Simulation summary

SiO2(101) (α-cristobalite, 4.9 single silanols/nm²), band of the Si-O stretch of OH bonded to Si (mixed with the motion of the slab's own bonds; bend of OH bonded to Si; 5 modes per cell) at the reacting site before the step O-Ru(C5H5)(CO)2* + H2O → O-Ru(OH)(CO)2* + CpH (earlier: RuCpEt(CO)2 binds at O-H and loses Et as C2H6), A_cell = 1.6 nm² | PBEsol (remark: such values missed their lab check in r2SCAN+rVV10) | intensity-weighted mean harmonic frequency: 895 cm-1